| compound | space group | functional | result |
|---|---|---|---|
| cubic CaYAgIn intermetallic | F-43m, No. 216 | r2SCAN | interband contribution to ε2 at 3 eV 12; interband contribution to ε2 at 5 eV 5.5 |
| rhombohedral RuRh2IrGa4 intermetallic | R-3m, No. 166 | r2SCAN | mean interband ε″ (800–2500 nm) 17 |
| monoclinic V3O2Te4 | C2/m, No. 12 | r2SCAN+rVV10 | O-site Vzz -0.85 ×10²¹ V/m²; η of the EFG at O 0.19; O quadrupolar coupling constant CQ (absolute value) 0.528 MHz; max. NQR freq. (O) 0.157 MHz |
| LiNb3O8 | Cmcm | r2SCAN shifted to the HSE06 gap | n(0) 1.99; clamped-ion dielectric permittivity ε(∞) 3.98; real refractive index (589 nm) 2.05; long-wavelength Δn 0.092; 589 nm birefringence 0.093; Abbe coefficient 26 |
| triclinic Y3PdPt intermetallic | P-1, No. 2 | r2SCAN | Fermi-level DOS including spin-orbit effects 0.82 per eV per atom |
| monoclinic NiRhAs6 (nickel rhodium arsenide) | C2/m, No. 12 | r2SCAN | K0 114 GPa |
| MgSb | Pbca | r2SCAN+rVV10 shifted to the HSE06 gap | n(0) 3.51; clamped-ion dielectric permittivity ε(∞) 12.3; real refractive index (589 nm) 4.94; long-wavelength Δn 0.364; 589 nm birefringence 1.132; direct optical absorption onset E_onset at 1 μm⁻¹ 1.61 eV |
| orthorhombic RbLaCdSe3 (rubidium lanthanum cadmium selenide) | Cmcm, No. 63 | r2SCAN + SOC | valence-band spin splitting 0.00 meV; linear-in-k valence-band spin-splitting parameter 0.00 eV Å; conduction-band spin splitting Δc 0.00 meV; spin-splitting strength α in the conduction band 0.00 eV Å |